{"formula": "a 4-atom Fe cluster on Ti(0001)", "case": "lowest flat-lying form", "xc": "PBEsol", "remark": "includes a change of the slab's own moment; the program warned about an electronic state; the slab's magnetism may be an artefact; its magnetic state differs between methods", "min. d(Fe–Fe), intracluster [Å]": 2.33, "shortest distance to a surface Ti atom [Å]": 2.20, "cluster-projected net spin moment, Hirshfeld scheme [μB]": 6.2, "adhesion energy relative to the free cluster frozen in its supported geometry (positive = bound) [eV]": 13.74}
{"formula": "α-cristobalite SiO₂(101) surface with 4.9 single silanol groups per nm²", "case": "band of the O-H stretch of OH bonded to Si (one mode per cell) at the reacting site before the step O-SiMe3* + BCl3 → O-BCl2* + SiMe3Cl (earlier: SiMe3(NMe2) binds at O-H and loses NMe2 as HNMe2), 1.6 nm² cell", "xc": "r2SCAN+rVV10", "remark": "such values missed their lab check in r2SCAN+rVV10", "harmonic frequency [cm-1]": 3783, "anharmonic wavenumber ν̃_anh (Morse approximation) [cm-1]": 3595, "harmonic freq. (deuterated, H → D) [cm-1]": 2755}
{"formula": "bare (010) surface of NiSi (space group Pnma, b < a and b < c)", "case": "surface Ni atom (bonded to 4 Si, and to Zr of the adsorbate; 0.1 Å below the adsorbate-free surface's top heavy atom) beside intact adsorbed Zr(NEtMe)4, coverage 0.44 per nm²", "xc": "RPBE ΔSCF on r2SCAN+rVV10 geometries", "remark": "its lab check passed, but had no case like this; the thin slab distorts; the surface is metastable, as it has a lower form; partly dissociated, with a bond stretched by over 18%", "Ni 2p3/2 CLS relative to the substrate component [eV]": -0.62}
{"formula": "amorphous GaZnO_x (Ga/Zn = 1/1)", "case": "Zn atom (bonded to 4 O; to 5 O without the defect; 3.79 Å from the defect) at an O vacancy (charge +2; the missing O was bonded to 1 Ga and 2 Zn; nearest metals Zn at 1.9 Å, Ga at 2.4 Å, Zn at 2.4 Å, Ga at 2.7 Å and Zn at 2.8 Å)", "xc": "HSE06 on r2SCAN geometries", "remark": "such values missed their lab check; a learned potential made the glass", "C_Q(⁶⁷Zn) [MHz]": 38.3}
{"formula": "missing O atom with Cl added, near the boundary of amorphous HfO₂ on amorphous SiO₂", "case": "0.3 Å into the amorphous HfO2 from interface 1", "xc": "HSE06", "remark": "one site in one model; a lower structure may be missing; not checked against measurements", "detachment energy of chlorine as a free atom when the Fermi level lies at the valence band edge of amorphous HfO₂ [eV]": 0.22, "Cl binding energy with EF at midgap of a-HfO₂ (free-atom reference, positive = bound) [eV]": 3.00}
{"formula": "ceria (CeO₂)", "case": "lead incorporated on the cerium sublattice", "xc": "HSE06", "dNN(Pb–O) at q = +4 [Å]": 2.13, "Pb displacement from the ideal lattice site, charge state +4 [Å]": 0.50, "dNN(Pb–O) at q = +3 [Å]": 2.13, "Pb displacement from the ideal lattice site, charge state +3 [Å]": 0.45, "dNN(Pb–O) at q = +2 [Å]": 2.14, "Pb displacement from the ideal lattice site, charge state +2 [Å]": 0.36}
{"formula": "a-In–Ga–Zn–O with cation ratio In:Ga:Zn = 3:1:1", "case": "O atom (bonded to 2 In and 1 Ga; 2.93 Å from the defect) at interstitial H (charge -1; as H on metal; nearest metals Zn at 1.6 Å, Ga at 1.8 Å, In at 3.1 Å, In at 3.3 Å and In at 3.3 Å)", "xc": "r²SCAN", "remark": "not checked against measurements; a learned potential made the glass; usually not the lowest form at this charge; without the cell's charged background, about 0.2 eV higher per unit of positive charge; with the core hole its sign may differ", "O 1s XPS binding energy shift (initial-state approximation) referenced to the mean of all O sites in the defect-free film [eV]": 0.14, "initial-state O 1s core-level shift (CLS) from the same atom's binding energy in the pristine structure [eV]": -0.08}
{"formula": "amorphous InGaO_x (In/Ga = 1/2)", "case": "O atom (bonded to 1 In and 2 Ga; 3.94 Å from the defect) at interstitial H (charge -1; as H on metal; nearest metals In at 1.9 Å, In at 2.0 Å, Ga at 3.2 Å, Ga at 3.2 Å and In at 3.5 Å)", "xc": "r²SCAN", "remark": "such values missed their lab check; a learned potential made the glass; usually not the lowest form at this charge; includes a lasting rearrangement of the glass", "C_Q(¹⁷O) [MHz]": 5.03, "asymmetry ηQ of the quadrupole coupling tensor": 0.12}
{"formula": "amorphous InZnO_x (In/Zn = 1/1)", "case": "O atom (bonded to 4 Zn at 1.93 to 2.11 Å), defect-free, quenched sample 5", "xc": "HSE06 on r2SCAN geometries", "remark": "such values missed their lab check; a learned potential made the glass", "C_Q(¹⁷O) [MHz]": -3.95}
{"formula": "zinc-blende ZnS(110) slab bearing two intact H₂S, one SH and one H for every three surface Zn atoms", "case": "band of the free S-H stretch of weakly hydrogen-bonded SH2 bonded to Zn (one mode per cell) at the reacting site after the step S-H* + HfCl4 → S-HfCl3* + HCl, 1.2 nm² cell", "xc": "PBEsol", "remark": "not checked against measurements; the product may have lower forms; rough, from few k-points", "IR band intensity per simulation cell (sum over both field directions parallel to the surface) [km/mol]": 8.4}
{"formula": "non-crystalline In₂O₃", "case": "O atom (neighbours In at 2.03 Å (which has 5 O), In at 2.05 Å (5 O), In at 2.09 Å (6 O)), defect-free, quenched sample 5, 1 eV broadening, energy scale calibrated to ZnO's measured peak", "xc": "r2SCAN with a full core hole", "remark": "such values missed their lab check; a learned potential made the glass", "rising-edge energy at 0.25 Mb in the O K-edge absorption spectrum [eV]": 531.51, "absorption-weighted mean photon energy ⟨E⟩ at the O K edge from 528 to 548 eV [eV]": 538.41, "O K-edge XANES peak energy (peak 1 of 3) [eV]": 533.3, "photon energy of O K-edge absorption peak 2 of 3 [eV]": 536.3, "energy of the 3rd of 3 absorption maxima at the oxygen K edge [eV]": 538.6}
{"formula": "perovskite BaTiO3 with 1 Al for Ti and 1 interstitial H in 8 formula units", "case": "lowest arrangement found, stress-free, space group P1, pseudocubic axes a ≤ b ≤ c", "xc": "PBEsol on r2SCAN+rVV10 geometries", "remark": "this method missed its lab check", "high-frequency dielectric constant along a": 5.91, "high-frequency dielectric constant along b": 5.64, "high-frequency relative permittivity parallel to the c axis": 5.55}
{"formula": "zinc-blende SiGe", "sg": "F-43m", "case": "B on Ge's site next to interstitial O, an ordered alloy, charge -1, Cs symmetry, local vibrational mode: the 8th highest of 11, mostly of atoms other than the defect's O and B, in a phonon gap", "xc": "r²SCAN", "kinetic energy fraction of the mode localized on the larger contributor of the 2 Si neighbors at 2.10 Å from the defect B": 0.21, "fraction of the mode's kinetic energy on a Si atom 2.10 Å from the defect's B atom (smaller fraction of 2 such atoms)": 0.20, "fractional contribution to the mode kinetic energy from a Si neighbour 2.11 Å away from the B of the defect": 0.15}
{"formula": "reaction Al(EtCp)(CH3)* → Al(EtCp)* + CH3* on Al/Co-terminated CoAl(110)", "xc": "harmonic transition-state theory on rev-vdW-DF2", "remark": "this method missed its lab check on barriers; an adsorbate's ring lies on the surface, and has nearly left its metal; a much lower path may exist", "log10 of the forward rate constant in s⁻¹ at 200 °C": -3.5, "log10 of the forward rate constant in s⁻¹ at 300 °C": -0.9, "log10 of the forward rate constant in s⁻¹ at 400 °C": 1.0}
{"formula": "amorphous WO3", "case": "reaction W-O + NH3 → W-NH2 + H-O of one molecule with one W-O bond, at one 1.93 Å bond picked as typical, with the attacked W bonded to 6 O, and the leaving O to 2 W at an angle of 109° to the bond", "xc": "transition-state theory on r2SCAN+rVV10", "remark": "not checked against measurements; a learned potential made the glass; its cells are open ones, with large voids; the search is unsure in glasses with a metal; the attacked bond doesn't fully break; no tunnelling or back reaction", "lg k at 400 °C (rate constant k in s⁻¹, reactant molecule already beside the bond)": 3.4, "reaction rate per bond at 400 °C in equilibrium with a gas reservoir at 1 bar (log10 of the value in s⁻¹)": 0.6, "lg k at 900 °C (rate constant k in s⁻¹, reactant molecule already beside the bond)": 7.5, "reaction rate per bond at 900 °C in equilibrium with a gas reservoir at 1 bar (log10 of the value in s⁻¹)": 2.6}
{"formula": "OH adsorbed on CO-precovered Rh(211) with 9.4 CO per nm²", "case": "1.07 nm² cell", "xc": "RPBE//rev-vdW-DF2", "remark": "the same calculation in rev-vdW-DF2 missed its lab check on clean surfaces", "formation energy (reference species: H₂O(g), H₂(g)) [eV]": 0.75, "adsorption energy difference from the bare surface (positive if weaker) [eV]": 0.94}
{"formula": "amorphous Ga2O3", "case": "Ga atom (bonded to 5 O; 3.24 Å from the defect) at an O vacancy (charge +2; the missing O was bonded to 3 Ga; nearest metals Ga at 1.8 Å, Ga at 2.5 Å, Ga at 2.5 Å, Ga at 2.5 Å and Ga at 3.1 Å)", "xc": "r²SCAN", "remark": "such values missed their lab check; a learned potential made the glass; includes a lasting rearrangement of the glass; the sign means little, as η is near 1", "NQCC C_Q for Ga-71 [MHz]": 15.8, "asymmetry ηQ of the quadrupole coupling tensor": 0.96}
{"formula": "a-In–Ga–Zn–O with cation ratio In:Ga:Zn = 5:1:6", "case": "Ga atom (neighbours O at 1.83, 1.86 and 1.88 Å; H at 1.57 Å; nearest metal In at 3.05 Å; 1.57 Å from the defect) at an O vacancy with one H 3.2 Å away (charge -1; as H on metal; the missing O was bonded to 1 In, 1 Ga and 1 Zn; the metals nearest to the vacant site are In at 1.7 Å, In at 2.0 Å, In at 2.3 Å, Zn at 2.3 Å and Zn at 3.7 Å)", "xc": "HSE06 ΔSCF on r2SCAN geometries", "remark": "not checked against measurements; a learned potential made the glass; the structure isn't a minimum in HSE06; metals trap two of the electrons, and in HSE06 such forms are almost never as stable as charge +1; without the cell's charged background, about 0.2 eV higher per unit of positive charge", "Ga 2p XPS binding energy shift vs. the mean over Ga atoms in the defect-free film [eV]": -0.01}
{"formula": "reaction Ir(EtCp)(cod)* + O* → Ir(cyclo[CCH2CH2CHCHCH2CH2CH])(EtCp)* + OH* on Ir(211) precovered with 7.7 O per nm²", "case": "1.82 nm² cell, cod: 1,5-cyclooctadiene", "xc": "rev-vdW-DF2", "C–H distance in the transition state, breaking bond [Å]": 1.54, "TS H···O distance (bond formation) [Å]": 1.10, "imaginary frequency of the transition state (magnitude, rigid slab) [cm-1]": 501, "net charge on the adsorbate at the saddle point (Bader partitioning) [e]": 0.21, "zero-point energy contribution to the forward activation barrier [eV]": -0.16}
{"formula": "tetragonal rutile SnO₂", "case": "palladium incorporated on the tin sublattice, net spin 0 μB at charge 0 and 1 μB at charge -1", "xc": "r²SCAN", "remark": "one charge would lose its carrier to a band; such energies were too low in their lab check", "E_abs for electron photoemission to the conduction band from q = -1 (vertical) [eV]": 0.56, "vertical photoluminescence energy for hole capture at charge -1 [eV]": 1.22}
{"formula": "tetragonal (P42/nmc) Hf₀.₅Zr₀.₅O₂:Tm with Tm at a cation-site fraction of 6.25% and compensating V_O at an O-site fraction of 1.56%", "case": "stress-free, one quasi-random Hf15Zr15Tm2O63 cell", "xc": "PBEsol", "remark": "not checked against measurements", "tr(ε∞)/3": 5.32}
{"formula": "cubic BAs", "sg": "F-43m", "case": "Be on B's site next to a vacancy of B, in its lowest form at each charge", "xc": "HSE06", "remark": "the spin is unsure; not checked against measurements", "(0/-1) charge transition level above the VBM at +1.5% hydrostatic volume change [eV]": 0.440, "defect level E(0/-1) − Ev in the most stable orientation, uniaxially stressed along [110] to -1% strain [eV]": 0.316, "defect level E(0/-1) − Ev in the most stable orientation, uniaxially stressed along [110] to +1% strain [eV]": 0.382}
{"formula": "Si", "case": "beryllium in an interstitial position, charge +1, spin 1/2, about D3d symmetry, nucleus: Si with 4 Si at 2.35 to 2.37 Å, 4.47 Å from the atom with the most spin, mean of 6 alike", "xc": "HSE06", "Voronoi atomic spin population ρ [electrons]": 0.005, "s-orbital spin population in the atom's PAW sphere [electrons]": 0.002}
{"formula": "the reaction MoO2I* → MoOI* + O* on Si-terminated Mo5Si3(110)", "xc": "rev-vdW-DF2", "remark": "the saddle has no imaginary mode on a rigid slab", "Mo–O distance in the transition state, breaking bond [Å]": 2.78, "net charge on the adsorbate at the saddle point (Bader partitioning) [e]": -0.87, "zero-point energy contribution to the forward activation barrier [eV]": -0.02}